Calculated properties

formula  symmetry  case  functional  result
ZrTi2SnSe8  P2  -  r2SCAN+D3(BJ)  volume 24.1 Å³ per atom
C2 Cu1 N3  No. 63  +3.6% shear strain between [001] and [100]  HSE06+BSE  binding energy of the lowest direct exciton 0.500 eV; reflectance at 589 nm 17.36 %; refractive index at 589 nm 2.429